Computed values

With r²SCAN on PBEsol geometries, we obtain for Cu80Si20 with an amorphous structure (structure obtained by quenching the liquid) (remark: a learned potential made the glass) an approx. PDOS_Cu(EF)/ΣPDOS(EF) of 87 % and an approx. PDOS_Si(EF)/ΣPDOS(EF) of 13 %. With DFT (LDA), we obtain for rock salt GaN with Dy on 25% of the cation sites (stress-free, one quasi-random Ga36Dy12N48 cell) (remark: not checked against measurements) a cell parameter a of 4.438 Å. With DFT-r2SCAN, we obtain for an O atom (neighbours Ga at 1.87 Å (which has 4 O), In at 2.14 Å (5 O), In at 2.14 Å (4 O); 2.34 Å from the defect) at an O vacancy (charge +1; the missing O was bonded to 2 In and 1 Ga; nearest metals Ga at 1.7 Å, In at 1.9 Å, In at 2.7 Å, Ga at 3.1 Å and Ga at 3.3 Å) in amorphous In-Ga oxide (In:Ga = 1:1) (remark: a learned potential made the glass; this form is never the stable one in HSE06) a s-orbital spin population in the atom's PAW sphere of 0.005 electrons and an α minus β p-electron population in the atom's PAW sphere of 0.069 electrons. Calculations on the reaction Ru(cyclo[CCHCHCHCHCH])(chd)* → Ru(chd)* + cyclo[CCHCHCHCHCH]* on Ru(10-11) (chd: 1,3-cyclohexadiene) with RPBE//rev-vdW-DF2 yield an energy barrier for the surface reaction from the adsorbed initial state of 0.63 eV. Calculations on gaseous TiH(OiPr)3 with PBE0-D3(BJ) yield a Ti-H bond distance, center to ligand of 1.704 Å, a Ti-O bond distance, center to ligand of 1.771 Å, an IAO partial charge of the central Ti atom of 1.33 e and a q(Ti) of the central atom from Bader analysis of 2.19 e. Calculations on a C atom (in C2H6Ga; bonded to 3 H and Ga; one of 2 alike) of the adsorbed product of the step Si-H* + GaMe3 → Si-GaMe2* + CH4 on Si(100)-(2×1), with one H on each dimer atom (coverage 0.85 per nm²) with PBEsol ΔSCF on r²SCAN+rVV10 geometries (remark: its lab check passed, but had no case like this; the product may have lower forms) yield a C 1s binding energy (referenced to the vacuum level of the adsorbate-free surface, calibrated to one measured line) of 288.63 eV. With DD-PBE0, we obtain for the nitrogen-on-oxygen substitutional defect in InGaZnO4 (amorphous, low density, 5.24 g/cm³) (Fermi level at the CB minimum, reservoirs ½N2 and ½O2) (remark: a learned potential made the glass; not checked against measurements, and a related check on crystals missed; a single hole may be bound too weakly) a standard deviation of the site-dependent formation energy for the charge state q = 0 of 0.17 eV. With DFT (LDA), we obtain for Sn-doped rutile TiO2 (1 Sn replacing Ti in 8 formula units) ((110) film biaxially strained by -2%, space group C2/m, indexed on the ideal rutile cell with a ≤ b) (remark: not checked against measurements) a lattice parameter along the a axis of 4.559 Å, a unit-cell dimension b of 4.559 Å, a c of 2.894 Å, a cell volume per formula unit of 30.06 Å³ and a maximum deviation of the cell angles from 90° of 1.8 degrees. With PBEsol on r²SCAN+rVV10 geometries, we obtain for an unsupported ultrathin film of rutile-phase SnO2 (P42/mnm) consisting of 6 cation planes parallel to (100) ((2×1) surface cell of 30 Å², 2 NH3 adsorbed per side) (remark: not checked against measurements) a specific surface energy (mean of both faces, relative to the crystal and free NH3 at 0 K) of -0.12 J/m2, an E − E(bulk P42/mnm rutile + free NH3) at 0 K of -37.2 meV per cation and a ΔE_ads per NH3 vs. the bare slab (exothermic if negative) of -1.314 eV. With r²SCAN-D4//ωB97X-D3(BJ), we obtain for the gas-phase reaction between InCl3 and SiH3 yielding InCl2 and SiH3Cl by abstraction a ΔH_rxn at 298 K of -94.8 kJ mol⁻¹. Calculations on the aqueous equilibrium [Hf(OH)2(H2O)6]²⁺ + C5H8O2 ⇌ [Hf(C5H7O2)(OH)(H2O)4]²⁺ + 3 H2O (ligand, in any protonation state: acetylacetonate) with r²SCAN-D4/SMD//B3LYP-D4 with no outer waters (remark: not checked against measurements, and ωB97M-V/SMD's mean absolute error on binding constants is 8.1 log units) yield a decimal logarithm of the equilibrium constant K at 25 °C of 10.3. Calculations on the gas-phase electron-impact dissociative ionization SiCl2Br2 + e⁻ → Br⁺ + SiCl2Br + 2e⁻ with CCSD(T)//ωB97X-D3(BJ) (remark: not checked against measurements) yield a thermochemical threshold at 0 K of 15.53 eV. Calculations on HCN(a) → CN(a) + H(a) on IrAl(110)-Al/Ir with rev-vdW-DF2 yield a carbon-hydrogen distance in the activated complex (bond being broken) of 1.20 Å, a ν‡ (magnitude of the imaginary frequency, fixed slab) of 489 cm^-1, a q_ads(TS), net Bader charge of -0.67 e and a zero-point energy contribution to the forward activation barrier of -0.10 eV. With HSE06 ΔSCF on r²SCAN geometries, we obtain for the O–vacancy complex (O_N–V_Al) in AlN (charge -2, atom: Al with 1 O at 1.82 Å and 3 N at 1.87 to 1.89 Å, 1.8 Å from the defect) (remark: such values missed their lab check, which had only other elements) an Al 2p binding energy shift with respect to the pristine bulk of -0.32 eV. Calculations on interstitial H (charge +1; 3.0 Å into the amorphous SiO2 from the interface; nearest its centre are H at 0.0 Å, O at 1.0 Å and O at 1.8 Å) in a stack of SiO2 on Si0.75Ge0.25(110) strained to Si with PBEsol on HSE06 geometries (remark: atoms' shifts narrowly missed their lab check; one small model of the interface) yield a defect-induced O 1s XPS binding energy shift in the initial-state approximation for the one atom of the higher-valued of 2 types located 2.8 Å from the center of the defect of 1.01 eV, a defect-induced Si 2p core-level binding-energy shift without final-state effects, for an individual atom 2.8 Å from the defect centre of 0.69 eV, a defect-induced O 1s core-level binding-energy shift without final-state effects, for an individual atom 2.9 Å from the defect centre of 0.54 eV, a defect-induced Si 2p core-level binding-energy shift without final-state effects, for an individual atom 2.9 Å from the defect centre of 0.73 eV, a defect-induced O 1s core-level binding-energy shift without final-state effects, for an individual atom 3.1 Å from the defect centre of 0.61 eV and a defect-induced O 1s core-level binding-energy shift without final-state effects, for an individual atom 3.2 Å from the defect centre of 0.82 eV. With HSE06 on r²SCAN geometries, we obtain for a Ga atom (neighbours O at 1.80, 1.83 and 1.84 Å; nearest metal Zn at 2.88 Å; 1.89 Å from the defect) at an O vacancy (charge +1; the missing O was bonded to 2 Ga and 1 Zn; nearest metals Ga at 1.6 Å, Ga at 1.9 Å, Zn at 2.2 Å, Zn at 3.0 Å and Zn at 3.4 Å) in a-Ga-Zn-O (cation ratio Ga:Zn = 1:5) (remark: not checked against measurements; a learned potential made the glass; the structure isn't a minimum in HSE06; this method's Ga and In couplings were 30 to 70% too small in two measured radicals; the isotropic part lacks core polarization; this form is never the stable one in HSE06) an isotropic hyperfine parameter for ⁶⁹Ga of 258 MHz, a ⁶⁹Ga hyperfine tensor principal component with the smallest absolute value of 224 MHz, an intermediate-magnitude principal value of the ⁶⁹Ga hyperfine tensor of 229 MHz and a ⁶⁹Ga hyperfine coupling Azz (largest-magnitude principal value) of 322 MHz. Calculations on the gas-phase dissociation GeCl3(OiPr)⁻ → GeCl3 + OiPr⁻ with ωB97M-V//ωB97X-D3(BJ) (remark: not checked against measurements) yield a 0 K dissociation energy of 3.60 eV. With transition-state theory on rev-vdW-DF2//r²SCAN+rVV10 (no better than guessing on published processes), we obtain for the initial uptake of MoCl5 with no inhibitor on amorphous Si3N4 with 4.3 NH2/nm² and 4.3 NH/nm² vs amorphous SiO2 with 4.1 OH/nm² (precursor partial pressure 10 Pa) (remark: this method missed its lab check on sticking probabilities; first steps on ideal surfaces, not a film's selectivity; one patch of a glass that a learned potential made; the limits are for a further step that takes 1 s or no time; the slab has a lower form; this approach missed its lab check on selectivity; uptake on Si3N4 may be too high; uptake on SiO2 may be too low) a lower limit of log10 of the uptake rate on Si3N4 over that on SiO2 at 550 °C of 1.5 and a log10 of the Si3N4/SiO2 uptake rate ratio, upper limit, at 550 °C of 2.5. Calculations on a Pt substitutional (Pt_C) in cubic C (space group Fd-3m) with DFT-HSE06 (remark: spin-orbit coupling matters here, and is left out; less sure for a partly filled d or f shell; the host's gap may be too narrow) yield a (2+/+) CTL above the VBM of 1.22 eV, a (2+/+) CTL below the CBM of 4.08 eV, a (+/0) CTL above the VBM of 2.44 eV and a (+/0) CTL below the CBM of 2.86 eV. Calculations on a polar o-phase (Pca21) HfO2 (100) film with 8 layers of metal ions and vacuum on both sides (polar axis along c, 2 O per surface replaced by 2 F each, per 25 Å² cell) with r²SCAN+rVV10 (remark: not checked against measurements) yield a cation interlayer distance d_1,2, counted from the surface and averaged over the two sides of the slab of 2.637 Å, a cation interlayer distance d_2,3, counted from the surface and averaged over the two sides of the slab of 2.613 Å, a cation interlayer distance d_3,4, counted from the surface and averaged over the two sides of the slab of 2.612 Å and a cation interlayer distance d_4,5, counted from the surface and averaged over the two sides of the slab of 2.612 Å. With HSE06 on r²SCAN+rVV10 geometries, we obtain for a free-standing (101) film of 2 cation layers cut from tetragonal (P42/nmc) ZrO2 (indexed on a 3.6 × 3.6 × 5.2 Å cell, with 4 H2O taken up on each face per 45 Å² cell) (remark: not checked against measurements; sensitive to the arrangement of H) an abs(E_vac(top face) − E_vac(bottom face)) of 0.00 eV and a shift in bulk-based ionization potential from the bare-slab value (averaged over both surfaces) of -1.58 eV. Calculations on a Mg atom (in HMgO; bonded to O, and to 3 O of the surface) of the adsorbed product of the step O-Mg(C5H5)* + H2O → O-Mg(OH)* + CpH (earlier: MgCp2 binds at O-H and loses Cp as CpH) on hydroxylated MgO(111) (13.1 bridging OH/nm²) (adsorbed at an areal density of 1.09/nm²) with HSE06 ΔSCF on r²SCAN+rVV10 geometries (remark: not checked against measurements; the product may have lower forms) yield a core-level Mg 2p3/2 binding-energy shift (relative to Mg bonded to 10 C in gaseous MgCp2) of -4.19 eV. With DFT-r2SCAN, we obtain for Sm-doped polar orthorhombic ZrO2 (Pca2₁) with Sm on 18.8% of cation sites and charge-compensating vacancies on 4.69% of O sites (σ = 0, single SQS configuration, Zr26Sm6O61) (remark: not checked against measurements; the polar phase is strongly distorted) an average high-frequency dielectric constant ε∞ of 4.83. Calculations on the loss of NH2 from ZrF3(NH2) to give ZrF3 in the gas phase with CCSD(T)//ωB97X-D3(BJ) (remark: not checked against measurements) yield a D_0 of 4.38 eV.